Computed values

AlCNb2 MAX phase (P63/mmc) / G0W0 from r2SCAN / G0W0 quasiparticle lifetime of electrons 2 eV above the Fermi level: 8.3 fs / G0W0 electron inelastic mean free path at 2 eV: 3.1 nm / G0W0 electron inelastic mean free path at 5 eV: 0.8 nm / τh at 2 eV (G₀W₀): 9.0 fs / inelastic scattering length of holes at 2 eV in the G0W0 approximation: 2.7 nm
Ga2P2Sr (R-3m) / rev-vdW-DF2 / magnetic moment: 0.00 μB per atom
Cu2GeO3 (Cmc21) / Boltzmann equation in r2SCAN / r2SCAN BTE coherent share of κ_lat at 300 K: 15.75 % / r2SCAN Boltzmann-transport lattice thermal conductivity anisotropy (highest/lowest direction) at 300 K: 1.64 / r2SCAN phonon thermal conductivity κph in the direction of poorest heat conduction at 300 K: 1.68 W/(m·K) / average relative linewidth ⟨Γ/ω⟩ at 300 K from the r2SCAN phonon Boltzmann equation: 4.26 % / Tr(κL)/3 at 300 K from DFT (r2SCAN) and the Boltzmann transport equation: 2.10 W/(m·K)
GeSi7 (P-43m) / Boltzmann equation in r2SCAN / r2SCAN BTE coherent share of κ_lat at 300 K: 0.37 % / r2SCAN Boltzmann-transport lattice thermal conductivity anisotropy (highest/lowest direction) at 300 K: 1.00 / 300 K lattice thermal conductivity (LTC) in the lowest-κ direction from r2SCAN Boltzmann transport calculations: 68.64 W/(m·K) / average relative linewidth ⟨Γ/ω⟩ at 300 K from the r2SCAN phonon Boltzmann equation: 0.30 % / Tr(κL)/3 at 300 K from DFT (r2SCAN) and the Boltzmann transport equation: 68.64 W/(m·K) / isotropically averaged lattice contribution to the thermal conductivity for a crystallite size of 20 nm at 300 K (DFT, r2SCAN): 9.29 W/(m·K)